Simulation summary

Within RPBE, an ordered alloy with P substituting for 1 of 8 N atoms in Al1 N1 [#186] (hexagonal wurtzite, P3m1-symmetric Al₈N₇P simulation cell with no net charge) is found to have a lattice constant a_avg expressed for the parent unit cell of 3.245 Å and a mean cell parameter c, normalised to the host cell of 5.193 Å.
An ordered alloy with Sn substituting for 1 of 8 Si atoms in Si [#227] (neutral Si₇Sn supercell, space group P4̄3m) was studied in DFT-PBEsol, where its lattice constant a_avg expressed for the parent unit cell equals 5.570 Å.